Crystal & System & Method & Local magnetic moment on the Mn atom in charge state -1, within its PAW sphere [Bohr magnetons] & Local magnetic moment on the Mn atom in charge state -2, within its PAW sphere [Bohr magnetons] \\
\hline
sinoite (Si2ON2) & Mn_Si defect & r2SCAN & 3.55 & 4.32 \\